An O atom (neighbours Zn at 1.79 Å (which has 3 O), In at 2.06 Å (5 O), In at 2.06 Å (5 O); 3.19 Å from the defect) at an O vacancy (charge +2; the missing O was bonded to 2 In, 1 Ga and 1 Zn; nearest metals In at 2.1 Å, In at 2.3 Å, Ga at 2.4 Å, Zn at 2.9 Å and Ga at 3.3 Å) in non-crystalline In–Ga–Zn oxide with [In]:[Ga]:[Zn] = 3:1:2 was studied in DFT (r2SCAN) (remark: such values missed their lab check; a learned potential made the glass; includes a lasting rearrangement of the glass), where its quadrupole coupling C_Q of ¹⁷O equals 5.26 MHz and its field-gradient asymmetry η equals 0.27. Within LAK on r2SCAN geometries, an O atom (bonded to 2 In, 1 Ga and 1 Zn at 1.88 to 2.22 Å) in a-InGaZnO$_4$ obtained at a quenching rate of 270 K ps⁻¹ (undefected host, quenched structure no. 8) (remark: such values missed their lab check; a learned potential made the glass) is found to have a quadrupole coupling C_Q of ¹⁷O of -3.64 MHz. An O atom (bonded to 3 In and 1 Zn; 3.00 Å from the defect) at an O vacancy (charge 0; the missing O was bonded to 1 In, 1 Ga and 1 Zn; nearest metals Ga at 1.5 Å, In at 1.7 Å, Zn at 2.3 Å, In at 3.2 Å and Zn at 3.4 Å) in amorphous In-Ga-Zn oxide (In:Ga:Zn = 4:2:3) was studied in HSE06 on r2SCAN geometries (remark: such values missed their lab check; a learned potential made the glass), where its quadrupole coupling C_Q of ¹⁷O equals 1.08 MHz. An O atom (neighbours Ga at 1.86 Å (which has 4 O), Ga at 1.93 Å (5 O), Ga at 1.99 Å (4 O); 2.18 Å from the defect) at an O vacancy holding one H (charge -1; as H on metal; the missing O was bonded to 3 Ga; nearest metals Ga at 1.9 Å, Ga at 1.9 Å, Ga at 2.3 Å, Zn at 3.2 Å and Ga at 3.3 Å) in amorphous oxide of Ga and Zn in the atomic ratio 2:1 was studied in LAK on r2SCAN geometries (remark: such values missed their lab check; a learned potential made the glass; metals trap two of the electrons, and in HSE06 such forms are almost never as stable as charge +1), where its quadrupole coupling C_Q of ¹⁷O equals 5.63 MHz and its field-gradient asymmetry η equals 0.43. Within r2SCAN with semicore states, an O atom (bonded to 3 In at 2.07 to 2.08 Å) in amorphous oxide of In and Ga in the atomic ratio 1:1 (undefected host, quenched structure no. 2) (remark: such values missed their lab check; a learned potential made the glass) is found to have a quadrupole coupling C_Q of ¹⁷O of 5.37 MHz. Within LAK on r2SCAN geometries, an O atom (bonded to 4 Zn; 3.03 Å from the defect) at an O vacancy (charge +2; the missing O was bonded to 2 In and 2 Zn; nearest metals Zn at 2.1 Å, In at 2.3 Å, In at 2.5 Å, Zn at 3.0 Å and Zn at 3.1 Å) in amorphous oxide of In and Zn in the atomic ratio 1:1 (remark: such values missed their lab check; a learned potential made the glass) is found to have a quadrupole coupling C_Q of ¹⁷O of 3.01 MHz. Within HSE06 on r2SCAN geometries, an O atom (neighbours Ga at 1.88 Å (which has 5 O), Zn at 2.00 Å (4 O), In at 2.11 Å (5 O); 2.81 Å from the defect) at interstitial H (charge -1; as H on metal; nearest metals Zn at 1.7 Å, In at 1.9 Å, Zn at 2.8 Å, Zn at 2.9 Å and Zn at 3.2 Å) in non-crystalline In–Ga–Zn oxide with [In]:[Ga]:[Zn] = 1:3:6 (remark: such values missed their lab check; a learned potential made the glass; usually not the lowest form at this charge; the sign means little, as η is near 1) is found to have a quadrupole coupling C_Q of ¹⁷O of 4.20 MHz and a field-gradient asymmetry η of 0.96. An O atom (bonded to 1 In, 1 Ga and 1 Zn; 2.93 Å from the defect) at interstitial H (charge -1; as H on metal; nearest metals Ga at 1.7 Å, Ga at 1.7 Å, Ga at 2.8 Å, Ga at 3.1 Å and Zn at 3.3 Å) in non-crystalline In–Ga–Zn oxide with [In]:[Ga]:[Zn] = 2:1:1 was studied in LAK on r2SCAN geometries (remark: such values missed their lab check; a learned potential made the glass; usually not the lowest form at this charge), where its quadrupole coupling C_Q of ¹⁷O equals 4.70 MHz. Within LAK on r2SCAN geometries, an O atom (bonded to 1 In, 2 Ga and 1 Zn at 1.89 to 2.21 Å) in amorphous In-Ga-Zn oxide (In:Ga:Zn = 3:1:1) (defect-free, quenched sample 4) (remark: such values missed their lab check; a learned potential made the glass) is found to have a quadrupole coupling C_Q of ¹⁷O of -3.04 MHz. Within DFT (r2SCAN), an O atom (bonded to 3 Ga; 3.72 Å from the defect) at interstitial H (charge +1; as a hydroxyl; nearest metals Ga at 2.5 Å, Ga at 2.7 Å, Ga at 2.8 Å, Ga at 2.8 Å and Ga at 2.8 Å) in amorphous Ga2O3 (remark: such values missed their lab check; a learned potential made the glass) is found to have a quadrupole coupling C_Q of ¹⁷O of 3.45 MHz and a field-gradient asymmetry η of 0.41. Within LAK on r2SCAN geometries, an O atom (bonded to 2 In, 1 Ga and 1 Zn at 1.92 to 2.28 Å) in amorphous In-Ga-Zn oxide (In:Ga:Zn = 5:1:3) (defect-free, quenched sample 1) (remark: such values missed their lab check; a learned potential made the glass) is found to have a quadrupole coupling C_Q of ¹⁷O of -1.72 MHz. Within DFT (r2SCAN), an O atom (bonded to 3 In and 1 Ga; 3.64 Å from the defect) at interstitial H (charge -1; as a hydroxyl; nearest metals In at 2.5 Å, In at 2.5 Å, In at 2.8 Å, In at 3.0 Å and In at 3.1 Å) in amorphous oxide of In and Ga in the atomic ratio 3:1 (remark: such values missed their lab check; a learned potential made the glass; it may ionize in a larger cell; metals trap two of the electrons, and in HSE06 such forms are almost never as stable as charge +1; includes a lasting rearrangement of the glass) is found to have a quadrupole coupling C_Q of ¹⁷O of -2.38 MHz and a field-gradient asymmetry η of 0.64. An O atom (bonded to 4 Zn; 2.79 Å from the defect) at an O vacancy holding one H (charge -1; as H on metal; the missing O was bonded to 1 In, 1 Ga and 2 Zn; nearest metals In at 1.7 Å, In at 2.1 Å, Zn at 2.2 Å, Ga at 2.7 Å and Zn at 3.2 Å) in non-crystalline In–Ga–Zn oxide with [In]:[Ga]:[Zn] = 1:1:2 was studied in DFT (r2SCAN) (remark: such values missed their lab check; a learned potential made the glass; metals trap two of the electrons, and in HSE06 such forms are almost never as stable as charge +1; includes a lasting rearrangement of the glass), where its quadrupole coupling C_Q of ¹⁷O equals -1.35 MHz and its field-gradient asymmetry η equals 0.31. An O atom (bonded to 1 In and 3 Zn; 2.49 Å from the defect) at an O vacancy (charge +2; the missing O was bonded to 2 In and 2 Zn; nearest metals In at 1.6 Å, Zn at 2.8 Å, In at 2.8 Å, Zn at 3.2 Å and Zn at 3.2 Å) in amorphous oxide of In and Zn in the atomic ratio 1:3 was studied in DFT (r2SCAN) (remark: such values missed their lab check; a learned potential made the glass; includes a lasting rearrangement of the glass; the sign means little, as η is near 1), where its quadrupole coupling C_Q of ¹⁷O equals -2.22 MHz and its field-gradient asymmetry η equals 0.97. An O atom (bonded to 2 Ga and 1 Zn; 3.23 Å from the defect) at an O vacancy (charge +2; the missing O was bonded to 1 Ga and 3 Zn; nearest metals Zn at 2.2 Å, Zn at 2.4 Å, Ga at 2.4 Å, Zn at 2.6 Å and Ga at 3.1 Å) in amorphous In-Ga-Zn oxide (In:Ga:Zn = 1:1:4) was studied in DFT (r2SCAN) (remark: such values missed their lab check; a learned potential made the glass), where its quadrupole coupling C_Q of ¹⁷O equals 4.03 MHz and its field-gradient asymmetry η equals 0.38.